Calculated properties

InTaF3 in P1; r2SCAN; enthalpy of formation: -2.5 eV per atom
β-TlB₃O₅; r2SCAN+rVV10; enthalpy of formation: -2.4 eV per atom